First-principles data

hexagonal RbMgF₃ (P6₃/mmc), S atom occupying a F lattice site (S(F)), 12k position, fractional coordinates 0.17, 0.33, 0.58 / HSE06 hybrid DFT (remark: further charges may be stable) / triple donor level (2+/3+) above Ev: 1.25 eV / triple donor level (2+/3+) below Ec: 8.05 eV / double donor level (1+/2+) above Ev: 1.76 eV / double donor level (1+/2+) below Ec: 7.54 eV / donor level (0/1+) above Ev: 3.04 eV / donor level (0/1+) below Ec: 6.25 eV
SrCu2O3 (Cmmm) / r2SCAN meta-GGA / mean atomic volume: 13.2 Å3/atom
orthorhombic perovskite BiInO₃ (Pna2₁), Sn atom occupying a Bi lattice site (Sn(Bi)), defect formation energy minimized over growth conditions / r2SCAN with HSE06 band edges / defect formation energy at the valence band maximum (q = +1): -0.69 eV / defect formation energy at the valence band maximum (q = 0): 1.90 eV / defect formation energy at the valence band maximum (q = -1): 4.06 eV
CaBi₄O₉ (P2/c), interstitial H atom (Hᵢ) / r2SCAN with HSE06 band edges (remark: further charges may be stable) / transition level (1-/1+) above Ev: 1.44 eV / transition level (1-/1+) below Ec: 0.75 eV
Cu₂SiTe₃ (Cc), N atom occupying a Te lattice site (N(Te)), crystallographic site 4a located at 0.38, 0.08, 0.13 / HSE06 hybrid DFT / acceptor level (1-/0) above Ev: 0.03 eV / acceptor level (1-/0) below Ec: 0.84 eV
2H-SnS₂, S-on-Sn antisite defect (S(Sn)) / HSE06 hybrid DFT (remark: further charges may be stable) / donor level (0/1+) above Ev: 0.33 eV / donor level (0/1+) below Ec: 2.07 eV
SnF₄ (I4/mmm), Sb atom occupying a Sn lattice site (Sb(Sn)) / r2SCAN+rVV10 with HSE06 band edges / emission bandwidth at 300 K for hole capture by a center of charge 0: 0.85 eV
alpha-Al₂O₃ (R3̄c), defect pair of a Ga atom occupying an Al lattice site and the O vacancy (Ga(Al)–V(O)) / r2SCAN meta-GGA / metastable double donor level (1+/2+) above Ev: 2.35 eV / metastable donor level (0/1+) above Ev: 2.42 eV